Calculated properties

formula & space group & case & theory & result \\
\hline
Y3ScO & R-3m & Cl substituting for O, 1 in 7 & r²SCAN & unit cell dimension a 6.971 Å; c-axis length 8.544 Å; mean dopant-site bond length (CN = 6) 2.684 Å; per-atom volume change ΔV/V$_{0}$ 3.389 % \\
La4Bi3Te & I4/mmm & Pb substituting for Bi (site 2 of 2), 16.7% Pb & r²SCAN & unit cell dimension a 6.624 Å; c-axis length 13.23 Å; mean dopant-site bond length (CN = 6) 3.279 Å; per-atom volume change ΔV/V$_{0}$ 0.130 % \\
beta-MoB$_{2}$ & - & Mg-for-Mo substitution, 1 in 8 & r²SCAN & unit cell dimension a 3.014 Å; c-axis length 21.00 Å; mean dopant-site bond length (CN = 10) 2.373 Å; per-atom volume change ΔV/V$_{0}$ 0.621 % \\
MgNi$_{5}$P$_{2}$ & Immm, #71 & - & r²SCAN & unit cell dimension a 3.451 Å; lattice parameter b 6.379 Å; c-axis length 8.788 Å; ρ 6.519 g/cc; average nearest-neighbour interatomic distance 2.230 Å; mean nearest-neighbour (NN) distance of phosphorus for a coordination number of 7 2.237 Å \\
GeP & - & O-for-P substitution in a sheet, 1 in 18 & r²SCAN & unit cell dimension a 3.609 Å; thickness between the outermost atoms 4.627 Å; mean dopant-site bond length (CN = 3) 2.014 Å; areal strain based on area per atom -1.228 % \\
Hf2ZrC2 & R-3m & N substituting for C, 1 in 14 & r²SCAN & unit cell dimension a 3.303 Å; c-axis length 23.98 Å; mean dopant-site bond length (CN = 6) 2.304 Å; per-atom volume change ΔV/V$_{0}$ -0.575 % \\
TiRu$_{3}$Al$_{2}$ & P4/mmm, #123 & - & r²SCAN & unit cell dimension a 3.025 Å; c-axis length 8.956 Å \\
HfZrTiPdNi$_{3}$As$_{4}$ & P1, #1 & Si-for-As substitution (5-fold site), 1 in 12 & r²SCAN & unit cell dimension a 3.780 Å; lattice parameter b 6.376 Å; c-axis length 7.296 Å; mean dopant-site bond length (CN = 5) 2.387 Å; per-atom volume change ΔV/V$_{0}$ -0.254 % \\
half-Heusler TiPtGe & F-43m & Sr substituting for Ti, 1 in 8 & r²SCAN & unit cell dimension a 6.033 Å; mean dopant-site bond length (CN = 4) 2.790 Å; per-atom volume change ΔV/V$_{0}$ 4.410 % \\
eta2-AlCu & C2/m & - & r²SCAN & unit cell dimension a 11.98 Å; lattice parameter b 4.065 Å; c-axis length 6.849 Å \\
Ta$_{2}$W$_{3}$ & P4/mmm, #123 & - & r²SCAN & unit cell dimension a 3.213 Å; c-axis length 16.09 Å; ρ 18.26 g/cc; average nearest-neighbour interatomic distance 2.776 Å; minimum nearest-neighbour distance 2.753 Å \\
KBa2BiO & P2/m & S substituting for O, 1 in 6 & r²SCAN & unit cell dimension a 5.377 Å; lattice parameter b 5.544 Å; c-axis length 5.535 Å; mean dopant-site bond length (CN = 6) 2.949 Å; per-atom volume change ΔV/V$_{0}$ 4.755 % \\
PbAt$_{2}$ & P6$_{3}$mc, #186 & - & r²SCAN+rVV10 & unit cell dimension a 4.608 Å; c-axis length 14.54 Å; ρ 7.791 g/cc; average nearest-neighbour interatomic distance 3.313 Å; mean layer spacing 7.269 Å \\
Zr$_{3}$IrRhAuZn$_{3}$ & P3, #143 & Cd-for-Zn substitution, 1 in 9 & r²SCAN & unit cell dimension a 7.343 Å; c-axis length 3.365 Å; mean dopant-site bond length (CN = 4) 2.755 Å; per-atom volume change ΔV/V$_{0}$ 1.203 % \\
Sr$_{2}$NiH$_{5}$ & I4mm, #107 & - & r²SCAN & unit cell dimension a 5.234 Å; c-axis length 7.508 Å; ρ 3.859 g/cc; average nearest-neighbour interatomic distance 1.850 Å; minimum nearest-neighbour distance 1.589 Å \\
GaB5P6 & P1 & Si substituting for B (site 3 of 5), 1 in 10 & r²SCAN & unit cell dimension a 3.311 Å; lattice parameter b 5.478 Å; c-axis length 9.043 Å; mean dopant-site bond length (CN = 4) 2.208 Å; per-atom volume change ΔV/V$_{0}$ 3.724 % \\
Ga$_{6}$As$_{5}$Sb & Pm, #6 & In-for-Ga substitution (site 2 of 6), 1 in 24 & HSE & unit cell dimension a 7.078 Å; lattice parameter b 4.086 Å; c-axis length 10.01 Å; mean dopant-site bond length (CN = 4) 2.612 Å; per-atom volume change ΔV/V$_{0}$ 0.911 % \\
CdI2-type TiTe$_{2}$ & - & Pt-for-Ti substitution, 1 in 9 & rev-vdW-DF2 & unit cell dimension a 3.768 Å; c-axis length 6.500 Å; mean dopant-site bond length (CN = 6) 2.744 Å; per-atom volume change ΔV/V$_{0}$ 0.502 % \\
CdZn$_{3}$SeTe$_{3}$ & R3m, #160 & I-for-Te substitution (site 3 of 3), 1 in 12 & r²SCAN & unit cell dimension a 4.363 Å; c-axis length 42.54 Å; mean dopant-site bond length (CN = 4) 2.883 Å; per-atom volume change ΔV/V$_{0}$ 2.033 % \\
Cs3As & P63cm & S substituting for As, 1 in 6 & r²SCAN & unit cell dimension a 10.87 Å; c-axis length 11.24 Å; mean dopant-site bond length (CN = 11) 3.919 Å; per-atom volume change ΔV/V$_{0}$ 0.224 % \\
Au$_{2}$CuSn & R3m, #160 & Zn-for-Au substitution (11-fold site), 6.25% Zn & r²SCAN & unit cell dimension a 4.351 Å; c-axis length 13.78 Å; mean dopant-site bond length (CN = 11) 2.876 Å; per-atom volume change ΔV/V$_{0}$ -0.548 % \\
MgIrAgIn & F$\bar{4}$3m, #216 & - & r²SCAN & unit cell dimension a 6.481 Å \\
Y$_{3}$GaS$_{6}$ & Cmc2$_{1}$, #36 & - & HSE & unit cell dimension a 10.67 Å; lattice parameter b 13.28 Å; c-axis length 6.445 Å \\
LuAlB2O6 & R-3 & Cl substituting for O, 1 in 24 & HSE & unit cell dimension a 4.717 Å; c-axis length 15.19 Å; average distance from the dopant atom to the nearest neighboring atom 1.981 Å; per-atom volume change ΔV/V$_{0}$ 2.944 % \\
Pd$_{2}$CuIn & I4/mmm, #139 & - & r²SCAN & unit cell dimension a 4.095 Å; c-axis length 7.263 Å \\
Ge$_{2}$ZrF$_{8}$ & C2/m, #12 & - & r²SCAN+rVV10 & unit cell dimension a 9.227 Å; lattice parameter b 7.263 Å; c-axis length 5.099 Å \\
IrCo$_{6}$Ni$_{5}$ & Cmmm, #65 & Pd-for-Co substitution (next to 4 Co, 2 Ir and 6 Ni), 1 in 18 & r²SCAN & unit cell dimension a 3.589 Å; lattice parameter b 10.33 Å; c-axis length 7.238 Å; mean dopant-site bond length (CN = 12) 2.573 Å; per-atom volume change ΔV/V$_{0}$ 1.211 % \\
CaPd$_{4}$Ga$_{6}$ & P$\bar{6}$m2, #187 & - & r²SCAN & unit cell dimension a 7.339 Å; c-axis length 4.008 Å \\
HfTi$_{5}$C$_{3}$ & C2/m, #12 & Sc-for-Hf substitution, 1 in 4 & r²SCAN & unit cell dimension a 9.708 Å; lattice parameter b 7.069 Å; c-axis length 7.973 Å; mean dopant-site bond length (CN = 3) 2.210 Å; per-atom volume change ΔV/V$_{0}$ 0.038 % \\
MoP$_{2}$ & Cmc2$_{1}$, #36 & Gd-for-Mo substitution, 1 in 12 & GGA-PBEsol & unit cell dimension a 3.172 Å; lattice parameter b 11.24 Å; c-axis length 4.979 Å; mean dopant-site bond length (CN = 7) 2.642 Å; per-atom volume change ΔV/V$_{0}$ 2.966 % \\
Cs$_{2}$ZnSnTe$_{4}$ & I$\bar{4}$2m, #121 & Pb-for-Sn substitution, 1 in 4 & r²SCAN & unit cell dimension a 9.229 Å; c-axis length 7.384 Å; mean dopant-site bond length (CN = 4) 2.873 Å; per-atom volume change ΔV/V$_{0}$ 0.340 % \\
MnCo$_{2}$Al & P4/mmm, #123 & Cd-for-Al substitution, 1 in 8 & GGA-PBEsol & unit cell dimension a 3.980 Å; c-axis length 2.855 Å; mean dopant-site bond length (CN = 8) 2.522 Å; per-atom volume change ΔV/V$_{0}$ 1.590 % \\